According to PBEsol+SOC, tetragonal Fe₂NpSi₂ [No. 139] (+3% isotropic strain within the (001) plane) (remark: doubtful) has a DOS near EF (about ±0.2 eV) of 1.696 states/eV per atom and a maximum atom-resolved spin moment of 0.013 μ_B.